DFT results

r2SCAN+rVV10 run on fluorinated α-Al₂O₃(0001), θ(F) = 10.2 nm⁻², ligand transfer F* + Zn(C2H5)2 → C2H5* + ZnF(C2H5), which hands C2H5 to a top Al atom (originally bonded to 2 O and 2 F), 1.37 nm² cell (remark: the starting site has a lower form) finished: C-Al separation at the saddle point (bond formed in the reaction) = 2.01 Å, Zn-F separation at the saddle point (bond formed in the reaction) = 1.95 Å, zinc-carbon distance in the transition-state geometry, for the bond that breaks = 2.40 Å, fluorine-aluminum distance in the transition-state geometry, for the bond that breaks = 1.77 Å, ω_imag at the TS, lower bound on its absolute value = 32 cm⁻¹